DFT results

compound & space group & case & method & volumetric change [%] \\
\hline
trigonal AlBN₂ & P3̄m1, No. 164 & at a pressure of 4.5 GPa & PBE+D3(BJ) & -11.10 \\
rhombohedral InBAsSb & R3m, No. 160 & at a pressure of 2 GPa & PBEsol & -2.897 \\